Task: estimate the DFT (PBEsol) result for HfTi2NbSi8 (Amm2, No. 38) ((001) biaxial strain, ε = +1.5%).
Answer: computed bandgap energy 0.00 eV

Task: estimate the LAK result for Sn7Si (Cm).
Answer: computed bandgap energy 0.00 eV

Task: estimate the DFT (PBEsol) result for ordered Ge0.5Sn0.5O2 (P-3m1, No. 164) (pressure: 2 GPa).
Answer: computed bandgap energy 1.44 eV

Task: estimate the PBE+D3(BJ) result for Sb7Br3 (C2/m, No. 12).
Answer: computed bandgap energy 0.00 eV

Q: What does r2SCAN meta-GGA give for ZrMoSe4 (P-6m2, No. 187)?
A: The computed bandgap energy is 0.00 eV.

Q: What does DFT (PBE) give for Ge3N2 (R-3m, No. 166)?
A: The computed bandgap energy is 0.00 eV.

Task: estimate the PBE+D3(BJ) result for PtS2 (P-3m1) (+0.8% uniaxial strain along [1-100]).
Answer: computed bandgap energy 0.00 eV
Measurements on unstrained PtS2 (P-3m1) find a band gap of 0.95 eV (layer-type structure).

Q: What does revPBE+SOC give for HfTaSi (Pnma, No. 62)?
A: The computed bandgap energy is 0.00 eV.

Q: What does LDA+SOC give for Zr2OsCu (P4/mmm) (+1.6% uniaxial strain along [110])?
A: The computed bandgap energy is 0.00 eV.

Q: What does DFT (PBEsol) give for MnHfSi (P6_3/mmc, No. 194) (remark: doubtful)?
A: The computed bandgap energy is 0.00 eV.

Task: estimate the DFT (PBEsol) result for ordered Sn0.125Si0.875C (P3m1, No. 156) (-2% [0001] uniaxial strain).
Answer: computed bandgap energy 0.93 eV

Task: estimate the DFT (PBEsol) result for YScAlN3 (P2/c) (at 10 GPa).
Answer: computed bandgap energy 0.15 eV

Task: estimate the PBE0@PBE result for MgS (P6_3mc, No. 186).
Answer: computed bandgap energy 5.20 eV

Task: estimate the DFT (PBE) result for LiTa3O8 (Pmmn, No. 59).
Answer: computed bandgap energy 3.11 eV

Q: What does WC give for Sb2GaP2As (P3m1, No. 156) (lattice parameters set to In2GaP2As values)?
A: The computed bandgap energy is 0.00 eV.

Task: estimate the WC result for Ti3IrSi4 (Pm, No. 6).
Answer: computed bandgap energy 0.00 eV